## Nb5B6 (Cmmm), (151) surface
r2SCAN results
specific surface energy: 3.07 J/m^2